First-principles data

CCSD(T) with measured sublimation enthalpies run on the reaction Pt(CH3)2(cod)(g) + 6 H2(g) → Pt(s) + 5/2 C2H4(g) + 5 CH4(g), cod: 1,5-cyclooctadiene finished: reaction enthalpy ΔH at T = 298 K = -3.93 eV
PBEsol run on bare wz-ZnO(10-10), band of the antisymmetric Zn-O stretch of O bonded to Mo and three Zn (mixed with the antisymmetric Mo-O stretch of O bonded to Mo and three Zn; the higher in wavenumber of 2 such; one mode per cell) at the reacting site after the step MoO2Cl2 → MoO2Cl* + Cl*, 1.3 nm² cell (remark: not checked against measurements; the product may have lower forms; less sure, as it couples to atoms that were held; rough, from few k-points) finished: integrated IR absorption intensity per cell, summed over both in-plane polarisations = 460 km/mol
r²SCAN on HSE06 geometries run on 4H-SiC [P6₃mc], Cl_{C}–Sc_{Si}, 4H polytype, charge -1, spin 1/2, on the hexagonal site of C and the quasi-cubic site of Si, about C1 symmetry, nucleus: C with 4 Si at 1.86 to 1.90 Å, 4.37 Å from the atom with the most spin finished: integrated spin magnetization in the atom's Voronoi volume = 0.013 electrons
HSE06-D3//r²SCAN+rVV10 run on SiH2Cl2 adsorbed on hydroxylated MgO(111), with 13.1 bridging OH per nm², coverage 1.09 per nm², reacted: split into SiH2 (on O) and 2 × Cl (unbound), 2 Si-Cl bonds opened (remark: not checked against measurements; other products may be lower) finished: energy of reactive adsorption from the gas phase, negative for exothermic adsorption = -1.28 eV
rev-vdW-DF2 run on CH3O adsorbed on Ru(10-15) precovered with 1.8 (Cp) per nm², 1.69 nm² cell finished: shortest O–Ru bond length between adsorbate and surface = 2.08 Å, C–H bond length in the adsorbate = 1.10 Å, C–O bond length in the adsorbate = 1.43 Å
r2SCAN run on interstitial oxygen close to the interface between HfO₂ and GaN(0001), 5.4 Å into the GaN from interface 2, the N face, (000-1), of GaN against HfO2, bonded to 4 Ga at charge +2, bonded to 2 Ga + 1 N at charge 0, Fermi level at the VBM of GaN, against O2 molecules (remark: one site in one model; includes a wider rearrangement of the stack; the defect moves or rebonds away from this site; not checked against measurements) finished: formation energy for a defect charge of +2 = -0.23 eV, formation energy for a defect charge of +1 = 0.77 eV
RPBE//rev-vdW-DF2 run on the reaction SiHCl3* → SiHCl2* + Cl* on Si-terminated NbSi2(10-12) precovered with 13.7 Si per nm², 1.53 nm² cell (remark: the layer has a lower arrangement that the search missed; the clean surface's value is doubtful; it binds differently on the clean surface) finished: change in apparent activation energy relative to the clean surface, both measured from the gas phase = 0.90 eV
HSE06-D3(BJ)//r²SCAN+rVV10 run on LiF(100) facet, ligand transfer F* + In(CH3)3 → CH3* + InF(CH3)2, which hands CH3 to a top Li atom (originally bonded to 5 F), 1.18 nm² cell (remark: not checked against measurements) finished: adsorption energy before reaction (negative if bound) = -0.98 eV